DFT results

compound; symmetry; theory; B/G ratio; longitudinal wave speed cL [km/s]; transverse elastic wave velocity vt [km/s]; mean sound velocity vm [km/s]; characteristic Debye temperature Θ [K]; minimum lattice thermal conductivity κ_min [W m⁻¹ K⁻¹]
Ag4InF7; #2; r2SCAN; 3.47; 3.11; 1.42; 1.60; 196; 0.56